α-quartz SiO2, Na interstitial (Na_i), charge 0, spin 1/2, about C1 symmetry, nucleus: O with 2 Si at 1.60 to 1.61 Å, 3.73 Å from the atom with the most spin | DD-PBE0 on HSE06 geometries (remark: this charge is never the stable one) | isotropic ¹⁷O hyperfine coupling a -10.2 MHz | axial ¹⁷O hyperfine coupling b (A∥ = a + 2b) -1.03 MHz | quadrupole coupling eQVzz/h of ¹⁷O -5.63 MHz | net spin on the atom (in its Voronoi cell) 0.027 electrons
Ru adatom on free-standing monolayer 2H-WSe2 | r2SCAN+rVV10 (remark: the same atoms are lower as another defect; not checked against measurements) | binding energy of the free neutral atom to the sheet (positive if bound) 2.18 eV
ZB GaAs, As vacancy (V_As), S = 1/2 center, net charge +2, symmetry ~C3v | PBEsol on HSE06 geometries (remark: this charge is never the stable one) | net spin on all the As atoms 0.24 electrons | net spin on all the Ga atoms 0.76 electrons
bare (110) face of tungsten, reaction Hf(NMe2)4 → C8H23HfN4* + H* (by C-H scission; Hf(NMe2)4 = tetrakis(dimethylamido)hafnium) at a full inhibitor layer of ethanol (bound by EtOH → C2H5O* + ½ H2; 6.7 per nm²), slab cell with a surface area of 1.48 nm² | r2SCAN+rVV10 (remark: not checked against measurements; a product has no bond to the surface, and might desorb; the inhibitors move aside, over an unknown barrier) | reaction energy (from the separated reactants to the adsorbed products) 0.33 eV
diffusion of the Al interstitial or interstitialcy along the Σ19 (331)[1-10] symmetric tilt grain boundary in diamond-cubic Si, in the +1 charge state | DD-PBE0 (remark: not checked against measurements; no finite-size charge correction) | migration barrier (along [1-10]) 0.68 eV | migration barrier (along [11-6]) 1.85 eV
wurtzite AlN doped with Sc (25% of all cation sites), with the dopants filling adjacent c-planes in sequence, stress-free conditions, Al36Sc12N48 computational cell, concerted polarization reversal of the whole cell via the layered hexagonal geometry | r²SCAN (remark: the same calculation in r2SCAN+rVV10 missed its lab check; real films switch at far lower fields) | intrinsic coercive field from the path's steepest slope (forward) 24.9 MV/cm | intrinsic coercive field from the path's steepest slope (backward) 25.1 MV/cm
gas-phase reaction MoO3 → MoO2 + O | a collision-limit estimate on ωB97M(2)//PBE0-D3(BJ) (remark: not checked against measurements) | log10 of an upper bound on the high-pressure rate constant in s⁻¹ (200 °C) -46.7 | log10 of an upper bound on the high-pressure rate constant in s⁻¹ (300 °C) -35.5 | log10 of an upper bound on the high-pressure rate constant in s⁻¹ (400 °C) -27.5
rhombohedral Sb2Te3 [R-3m], F on Te's site, on the 3a site with 6 Sb neighbours at a mean 3.16 Å | DD-RSH-CAM (remark: an unsure finite-size correction; spin-orbit coupling matters here, and is left out; a charge may not be stable; this method missed its lab check) | transition level above valence band (+1/-1) 0.17 eV | transition level below conduction band (+1/-1) 0.11 eV
freestanding (101)-oriented tetragonal ZrO2 (P42/nmc) thin film with a thickness of 5 cation layers, indices based on a 3.6 × 3.6 × 5.2 Å unit cell, +3% in-plane biaxial strain, no adsorbates | LDA on r2SCAN+rVV10 geometries (remark: not checked against measurements) | energy of the equally strained crystal that it was cut from relative to the bulk monoclinic (P21/c) phase without strain 128.2 meV per cation
a-InGaZnO4 (low density, 5.53 g/cc), O atom (bonded to 2 In and 1 Ga; 2.44 Å from the defect) at interstitial H (charge -1; as H on metal; nearest metals In at 1.8 Å, In at 2.0 Å, In at 3.3 Å, Zn at 3.4 Å and Ga at 3.4 Å) | LAK on r2SCAN geometries (remark: such values missed their lab check; a learned potential made the glass; usually not the lowest form at this charge) | quadrupole coupling C_Q of ¹⁷O 5.33 MHz
second intermediate in the aqueous cleavage of the Si-Sb bond of SiH2(OH)-SbH2 (a cluster model of antimony-doped silicon) by F⁻, 3 further explicit waters, etchant at 1 mol/L, associative path; at this point: with the bond broken and a new group on the center | B3LYP-D4/C-PCM | Si-Sb distance (bond to the leaving group) 4.346 Å | Si-F distance (new bond) 1.628 Å | angle between the new bond and the bond to the leaving group 58 degrees
gas-phase reaction BCl3(OH2) → BCl3 + H2O | PBE0-D3(BJ) (remark: this method missed its lab check) | bond dissociation enthalpy at 298 K 25.6 kJ/mol | reaction entropy at 298 K and 1 bar 131 J/(mol K)
bixbyite In2O3 [Ia-3], F-vacancy pair (F_O–V_O), q = +1 | r²SCAN (remark: such values missed their lab check, which had only other elements) | initial-state In 3d binding-energy shift from the perfect crystal (one atom 1.3 Å from the defect's centre) 0.89 eV | initial-state In 3d binding-energy shift from the perfect crystal (mean over 2 atoms 3.0 Å from the defect's centre, the lower in value of 2 sorts there) 0.59 eV | initial-state In 3d binding-energy shift from the perfect crystal (mean over 2 atoms 3.0 Å from the defect's centre, the higher in value of 2 sorts there) 0.64 eV | initial-state In 3d binding-energy shift from the perfect crystal (one atom 3.7 Å from the defect's centre) 0.55 eV | initial-state In 3d binding-energy shift from the perfect crystal (one atom 3.9 Å from the defect's centre) 0.62 eV
monoclinic HfO2, Co interstitial (Co_i), charge +1, spin 1, about Ci symmetry, nucleus: Co with 4 O at 2.00 to 2.04 Å and 2 Hf at 2.48 Å, part of the defect and with the most spin | HSE06 (remark: not checked against measurements) | quadrupole coupling eQVzz/h of ⁵⁹Co 157 MHz | field-gradient asymmetry η 0.60
hydroxylated wurtzite ZnO(0001), with 5.6 bridging OH per nm², band of the bend of OH bonded to three Zn (the lower in wavenumber of 2 such; one mode per cell), 1.1 nm² cell | rev-vdW-DF2 (remark: such values missed their lab check in r2SCAN+rVV10; the slab has an unscreened polarization field) | harmonic wavenumber 376 cm-1
BiI3-type VI3 | RPBE//rev-vdW-DF2 (remark: open d shells are described poorly without a U; only collinear orders in a small cell were searched) | net magnetic moment per formula unit 2 μB | largest atomic moment 2.09 μB